Calculated properties

Task: estimate the rev-vdW-DF2 result for Al diffusion along the coherent interface of Cu(111) with two sheets of h-BN (matched at 1:1 surface cells, rotated by 0°, BN strained by 0.7% and 0.7%) (remark: the same calculation in r2SCAN missed its lab check; an idealized interface).
Answer: ΔE_sub of Al relative to the most stable Al state there 0.00 eV, relative energy of the substitutional Al–vacancy pair on Cu sites, referenced to the most stable Al state there 0.87 eV and ΔE of the Al interstitial or interstitialcy vs. the most stable Al configuration there 1.13 eV

Task: estimate the PW6B95-D3(BJ)//ωB97X-D3(BJ) result for the oxidative addition reaction Pt(CH3)2(CO)2 + N2H4 → Pt(CH3)2(NH2)2(CO)2 in the gas phase (remark: the same calculation in ωB97M-V missed its lab check on transition metals' reaction enthalpies).
Answer: 298 K reaction enthalpy 65.9 kJ mol⁻¹

Task: estimate the PBEsol ΔSCF on r2SCAN+rVV10 geometries result for a surface O atom (bonded to H and 2 Zn; accepting an H bond from N; 0.4 Å above the adsorbate-free surface's top heavy atom) beside intact adsorbed HNMe2 on hydroxylated wurtzite ZnO(0001), with 5.6 bridging OH per nm² (coverage 0.92 per nm²) (remark: the slab has an unscreened polarization field; the slab's own field lowers the top's lines by roughly 0.2 eV against the substrate's; a bond of the surface opens).
Answer: O 1s binding energy (referenced to the vacuum level of the adsorbate-free surface, calibrated to one measured line) 534.63 eV and oxygen 1s core-electron binding energy shift (ΔCEBE) from the same level in the substrate 1.11 eV

Task: estimate the LDA result for polar o-ZrO2 co-doped with cation-site Sc (3.12%) and anion-site Cl (1.56%) (mechanically free, single SQS configuration Zr31ScO63Cl, uniform polarization flip, spacer layers turn polar and polar layers turn into spacers) (remark: not checked against measurements).
Answer: ΔE between final and initial polarization states, E_final − E_initial, with dopants kept on their original sites 31.9 meV per formula unit and Ps = ΔP/2 along the c axis 53.9 μC cm⁻²

Task: estimate the r²SCAN result for the (100) surface of Pt3Ti [Pm-3m] (L12 structure, 15.7 Å slab, relaxed in the 1×1 cell, cut between atomic planes 1.96 Å apart, with Pt and Ti outermost on one side and Pt on the other, on the side cut with Pt and Ti outermost, for the Pt atom 0.05 Å below the outermost atom).
Answer: z − z_bulk (z along the outward surface normal) -0.05 angstrom, lateral displacement relative to the bulk-terminated position 0.00 angstrom, Bader charge -1.02 e and closest Pt–Pt separation 2.739 angstrom

Task: estimate the HSE result for Ge migration by the vacancy mechanism in rutile SnO2 [P42/mnm] (path: the lowest for long-range travel, on Sn's site, paired with a vacancy of Sn, charge -4) (remark: depends on the cell's size; a rival form or path lies close; not checked against measurements).
Answer: lowest principal value of the elastic dipole difference, saddle point minus orientation-averaged ground state (positive = expansive) 4.0 eV, intermediate principal value of the saddle-point elastic dipole tensor relative to the orientation-averaged ground state (positive = expansive) 15.9 eV and largest principal value of the saddle-point elastic dipole tensor relative to the orientationally averaged ground-state dipole tensor (positive for lattice expansion) 21.8 eV

Q: What does LDA + Kubo-Greenwood on PBEsol geometries give for Si randomly substituted for Zr in zirconium disilicide (ZrSi2) [Cmcm, No. 63] (5.9 defects per 100 lattice sites, i.e. 18% of the Zr sublattice, static lattice, directionally averaged) (remark: many defects may have changed form on relaxing; not fully relaxed)?
A: The residual electrical resistivity is 138 micro-ohm cm and the ρ_res/c (c = defect concentration) is 23 μΩ cm per % of sites.

Q: What does a mean-field microkinetic model on optB88-vdW//rev-vdW-DF2 (worse than guessing on published processes) give for thermal ALD of Co on Co(0001) from CoCp2, then O3 (doses: 10 Pa for 2 s then 100 Pa for 10 s, with 5 s purges) (remark: this model missed its lab check; the growth of metal is probably false, as such processes give oxides; the model has no sink for the precursor's carbon, so any that stays limits growth; self-limited growth, with solid Co3O4 favoured)?
A: The net growth per cycle (GPC) of Co at 300 °C is 1.9 atoms/nm².

Task: estimate the HSE06 ΔSCF on r2SCAN+rVV10 geometries result for a C atom (in C2H6N; bonded to 3 H and N; one of 2 alike) of the adsorbed product of the step ZrCp(NMe2)3 → Zr(C5H5)(NMe2)2* + NMe2* on bare Ge(100), with buckled dimers (p(2×2)) (coverage 0.78 per nm²) (remark: its lab check passed, but had no case like this; the product may have lower forms).
Answer: C 1s binding energy (referenced to the vacuum level of the adsorbate-free surface, calibrated to one measured line) 289.89 eV

Q: What does GGA-PBEsol give for the band of the O-H stretch of hydrogen-bonded OH bonded to two Hf (the 3rd highest in wavenumber of 3 such; one mode per cell) at the reacting site after the step O-H* + TaCl5 → O-TaCl4* + HCl on hydroxylated monoclinic HfO2(-111), with 2.3 terminal OH and 2.3 bridging OH per nm² (1.3 nm² cell) (remark: the product may have lower forms)?
A: The d_avg of the bonds involved in the stretching mode is 1.036 angstrom.

Task: estimate the PBEsol ΔSCF on r2SCAN+rVV10 geometries result for a C atom (in C4CoO4; bonded to O and Co; C-O 1.14 Å, C-Co 1.79 Å; one of 2 alike) of reacted Co2(CO)8 (split into 2 × C4CoO4 (on Co and Si)) on CoSi2(111) (bare, Si-Co-Si termination) (adsorbate coverage of 0.91 per nm²) (remark: not checked against measurements; other products may be lower).
Answer: core-level C 1s binding-energy shift (relative to C bonded to O and Co in gaseous Co2(CO)8, a mean over 6 such atoms, after adding the adsorbate-free surface's work function) -2.38 eV

Task: estimate the r²SCAN result for Ge on the Al site next to Hf on the Al site (Ge_Al–Hf_Al) in alpha-alumina [R-3c, No. 167] (charge 0, atom: O with 2 Al at 1.78 to 1.79 Å and 1 Hf at 2.04 Å, 2.0 Å from the defect).
Answer: ground-state partial charge on oxygen from Bader analysis -1.53 e and O Bader charge variation ΔQ with respect to the perfect lattice 0.15 e

Q: What does rev-vdW-DF2 give for the band of the C-H stretch of CH3 bonded to two Mo and Pt (the 3rd highest in wavenumber of 3 such; one mode per cell) at the reacting site after the step Pt(MeCp)Me3 → Pt(MeCp)Me2* + Me* on bare Mo(110) surface (lateral cell size 1.1 nm²) (remark: not checked against measurements; other bonds also changed, which the equation doesn't show; the product may have lower forms)?
A: The infrared intensity I⊥ (per cell, field perpendicular to the surface plane) is 1.0 km/mol.

Task: estimate the harmonic transition-state theory on r2SCAN+rVV10//rev-vdW-DF2 result for the reaction SiH4* + Cl* → SiH3* + HCl* on Si-terminated tetragonal MoSi2(112) precovered with 8.1 Cl per nm² (1.24 nm² cell) (remark: the same calculation in rev-vdW-DF2 missed its lab check on clean surfaces' barriers; the surface itself rearranges; the layer has a lower arrangement that the search missed; the barrier may be too high, as the path starts above the reactants' lowest state; the layer rearranges into a higher form than its reference, and a lower one may exist; may include a further rebuilding of the surface).
Answer: log10 of the site-normalized forward rate constant in s⁻¹ at unit coverages, 200 °C -9.9, log10 of the site-normalized forward rate constant in s⁻¹ at unit coverages, 300 °C -6.1 and log10 of the site-normalized forward rate constant in s⁻¹ at unit coverages, 400 °C -3.5

Q: What does LC-ωPBE-D3(BJ)/SMD//B3LYP-D4 give for aqueous Ge–O bond hydrolysis in the SiGe oxide cluster model Ge(OH)3-OSiH3 (in water alone, 1 additional explicit solvent water, associative mechanism) (remark: this method missed its lab check)?
A: The relative Gibbs energy of the pre-reactive complex (25 °C, separated reactants as zero) is 18.1 kJ mol⁻¹, the G_rel of the intermediate (adduct, 25 °C, separated reactants as reference) is 37.4 kJ mol⁻¹, the ΔG(TS2, Ge–O cleavage + 2 H transfers) vs. separated reactants at 25 °C is 82.2 kJ mol⁻¹ and the ΔG of the product complex vs. separated reactants (25 °C) is 29.2 kJ mol⁻¹.

Q: What does rev-vdW-DF2 give for the reaction Ru(CH2CHCHCH2)(PhEt)* → Ru(CH2CHCHCH2)* + PhEt* on Ru(0001) precovered with 7.5 NH per nm² (1.59 nm² cell, PhEt: ethylbenzene) (remark: the layer has a lower arrangement that the search missed; the saddle has no imaginary mode on a rigid slab)?
A: The net atomic Bader charges summed over the adsorbate in the transition state is -0.53 e.

Task: estimate the HSE result for a vacant Al site close to the coherent, pseudomorphic Al0.25Ga0.75N/GaN(0001) interface (3.5 Å deep in Al0.25Ga0.75N, from interface 2 (N-polar (000-1) GaN against Al0.25Ga0.75N), 4-fold N coordinated) (remark: one site in one model; this method missed its lab check).
Answer: Fermi contact coupling of 14N at the atom carrying the most spin, charge state -2 38.1 MHz

Task: estimate the DD-PBE0 on HSE06 geometries result for S on the O site next to an O monovacancy (S_O–V_O) in alpha-quartz silica (charge +1, spin 1/2, about C1 symmetry, nucleus: O with 2 Si at 1.61 to 1.62 Å, 3.19 Å from the atom with the most spin) (remark: this charge is never the stable one).
Answer: isotropic hyperfine interaction with the oxygen-17 nucleus -12.9 MHz, axial component of the ¹⁷O hyperfine tensor, (A∥ − A_iso)/2 -1.75 MHz, ¹⁷O quadrupole coupling constant -5.53 MHz and net spin within the atom's Voronoi cell 0.025 electrons

Task: estimate the r2SCAN+rVV10 result for the ligand transfer F* + SiBr4 → Br* + SiFBr3, which hands Br to a top Al atom (originally bonded to 6 F) on six-coordinate site of α-AlF3(01-12) (lateral cell area of 1.92 nm²).
Answer: length of the newly formed Br-Al bond in the product 2.31 angstrom

Q: What does r2SCAN + defect scattering theory give for the rearranged defect that replaces one Cu with Cl in Cu2Al3 [P-3m1] (remark: not checked against measurements; less reliable, as a host atom has left its site)?
A: The average residual resistivity per at.% over crystal directions, dilute limit is 34.0 μΩ cm per at.%, the a-axis residual resistivity per atomic percent in the dilute limit is 31.6 μΩ cm per at.% and the specific residual resistivity along the c axis (dilute limit) is 38.6 μΩ cm per at.%.

Task: estimate the r2SCAN+rVV10 result for a perovskite SrTiO3/CaTiO3 (001) superlattice (3/1 layers, relaxed at zero stress, Pmc2₁, referred to pseudocubic axes, a ≤ b) (remark: not checked against measurements; omits the quantum motion that keeps real SrTiO3 non-polar).
Answer: average Ti polar off-centering along a 0.040 angstrom, average polar displacement of Ti along b 0.040 angstrom and average c-axis polar displacement of titanium atoms 0.000 angstrom

Task: estimate the r²SCAN result for Zn on Si's site near the interface of pseudomorphic Si0.75Ge0.25 on Si(001) (2.0 Å into the Si from interface 1, at a site bonded to 4 Si, Fermi level at the VBM of Si0.75Ge0.25, against hcp Zn and Si) (remark: one site in one model; not checked against measurements).
Answer: formation energy of the 0 charge state 1.95 eV, formation energy of the -1 charge state 1.91 eV and formation energy of the -2 charge state 2.14 eV

Q: What does RPBE//rev-vdW-DF2 give for the reaction Al(CH3)3* → Al(CH3)2* + CH3* on Al-terminated RuAl(100) precovered with 2.5 Me-amd per nm² (1.61 nm² cell, Me-amd: N,N'-dimethylacetamidinate) (remark: the layer rearranges into a higher form than its reference, and a lower one may exist; the reactant is unbound in this method, so this means little)?
A: The activation energy from the adsorbed reactant is 0.89 eV.

Q: What does LAK on r2SCAN geometries give for a Ga atom (bonded to 4 O; 3.03 Å from the defect) at an O vacancy holding two H (charge 0; as two H on metals; the missing O was bonded to 1 In, 1 Ga and 1 Zn; nearest metals Ga at 1.8 Å, Zn at 1.9 Å, In at 2.2 Å, Ga at 3.2 Å and Ga at 3.5 Å) in amorphous oxide with a metal composition of In:Ga:Zn = 3:2:1 (remark: such values missed their lab check; a learned potential made the glass)?
A: The C_Q(⁷¹Ga) is 21.1 MHz.